DFT results

formula & symmetry & case & method & electron affinity [eV] \\
\hline
PbSnSeTe & R3m, No. 160 & (11-20)-oriented surface, slab thickness = 8.7 Å & r2SCAN meta-GGA & 3.73 \\